DFT results

With DFT-HSE06, we obtain for CsRb2Ir3Se6 (Cm) a density of 7.638 g/cm³, a mean distance to the nearest neighbour of 2.734 Å, a lattice constant a of 6.719 Å, a lattice constant b of 11.64 Å, a lattice constant c of 7.858 Å and a β of the conventional cell of 106.6 °.

With DFT-r2SCAN, we obtain for SrCa3Ni4C4 (I-42m) a density of 4.177 g/cm³, a mean distance to the nearest neighbour of 2.063 Å, a lattice constant a of 5.078 Å, a lattice constant c of 15.13 Å, a mean distance from Ca to its 4 nearest neighbours of 2.584 Å and a mean distance from Sr to its 4 nearest neighbours of 2.679 Å.

Calculations on Ba₂Zn₂SiAl (#187) with DFT-r2SCAN yield a density of 4.482 g/cm³, a mean distance to the nearest neighbour of 2.864 Å, a lattice constant a of 4.399 Å, a lattice constant c of 10.18 Å and a mean distance from the Al site to its 3 nearest neighbours of 2.540 Å.

Calculations on K₄Na₄SOSe₂ (#107) with DFT-HSE06 yield a density of 2.430 g/cm³, a mean distance to the nearest neighbour of 2.775 Å, a lattice constant a of 6.441 Å, a lattice constant c of 14.97 Å, a mean distance from S to its 4 nearest neighbours of 2.891 Å and a mean distance from O to its 4 nearest neighbours of 2.325 Å.

Calculations on Nb4RuAlC2 (P-6m2) with DFT-r2SCAN yield a density of 7.660 g/cm³, a mean distance to the nearest neighbour of 2.340 Å, a lattice constant a of 3.091 Å, a lattice constant c of 13.72 Å and a mean distance from the Nb site to its 3 nearest neighbours of 2.182 Å.

Calculations on Zn4SnGe3N8 (P1) with DFT-HSE06 yield a density of 6.207 g/cm³, a mean distance to the nearest neighbour of 1.910 Å, a lattice constant a of 5.250 Å, a lattice constant b of 5.552 Å, a lattice constant c of 6.517 Å and a mean distance from Ge to its 4 nearest neighbours of 1.865 Å.

Calculations on CaCdZn₂S₄ (#38) with DFT-r2SCAN yield a density of 3.631 g/cm³, a mean distance to the nearest neighbour of 2.416 Å, a lattice constant a of 4.003 Å, a lattice constant b of 7.975 Å, a lattice constant c of 11.79 Å and a mean distance from the Ca site to its 4 nearest neighbours of 2.644 Å.

With DFT-r2SCAN, we obtain for Ti2Sn2Te3SSe4 (P1) a density of 4.447 g/cm³, a mean distance to the nearest neighbour of 2.451 Å, a lattice constant a of 6.805 Å, a lattice constant b of 6.954 Å, a lattice constant c of 8.644 Å and a mean distance from S to its 2 nearest neighbours of 2.355 Å.

Calculations on MgPt4AgSb (P4/mmm) with DFT-r2SCAN yield a density of 14.24 g/cm³, a mean distance to the nearest neighbour of 2.713 Å, a lattice constant a of 4.022 Å, a lattice constant c of 7.457 Å and a mean distance from the Ag site to its 12 nearest neighbours of 2.824 Å.

Calculations on YNi₂Al (#123) with DFT-r2SCAN yield a density of 6.378 g/cm³, a mean distance to the nearest neighbour of 2.617 Å, a lattice constant a of 3.051 Å, a lattice constant c of 6.523 Å and a mean distance from the Y site to its 14 nearest neighbours of 3.006 Å.

With DFT-r2SCAN, we obtain for SrZrN₂ (#129) a density of 5.035 g/cm³, a mean distance to the nearest neighbour of 2.180 Å, a lattice constant a of 4.059 Å, a lattice constant c of 8.283 Å and a mean distance from the Zr site to its 5 nearest neighbours of 2.142 Å.

Calculations on CsBr₃ (#2) with DFT-HSE06 yield a density of 3.073 g/cm³, a mean distance to the nearest neighbour of 2.819 Å, a lattice constant a of 7.258 Å, a lattice constant b of 7.463 Å, a lattice constant c of 8.531 Å and a mean distance from the Cs site to its 8 nearest neighbours of 3.778 Å.